{"formula": "ordered Mg₀.₅Zn₀.₅Se", "sg": "P4̄m2", "case": "substitutional niobium on the zinc site, ordered alloy, elemental reference states for all atomic chemical potentials", "xc": "rev-vdW-DF2 with HSE06 band edges", "remark": "not checked against measurements", "defect formation energy at mid-gap [eV]": 1.96, "lowest-formation-energy charge state at midgap [e]": 1}